First-principles data

Calculations on hexagonal tungsten silicide (+2% uniaxial strain along [0001]) with r²SCAN yield a median energy of optical transitions of 3.420 eV, a strain energy of 5.649 meV/atom and a stress along the uniaxial loading direction (positive for tension) of 6.664 GPa.
Calculations on cubic RbVBr6 (F-43m) (on the lattice of CsVBr6) with r²SCAN yield a median energy of optical transitions of 1.612 eV.
With r²SCAN, we obtain for rhombohedral RbIF6 (R-3m) a median energy of optical transitions of 8.576 eV.
Calculations on SiC2N4 (Pn-3m) (+1.2% biaxial strain in the (111) plane) with DD-PBE0 yield a median energy of optical transitions of 9.820 eV.